Computed values

With RPBE, we obtain for an O vacancy near the monoclinic-HfO2(001)/amorphous-SiO2 interface (1.5 Å into the monoclinic HfO2 from interface 1, total charge 0, reaction: the O vacancy + H2 → 2 H on its cations) (remark: one path at one site in one model; the H2 is bound to the site; a doubtful saddle; no saddle lies above both ends; not checked against measurements) a TS energy referenced to the separated reactants, neutral site and gas-phase H2 of 0.20 eV.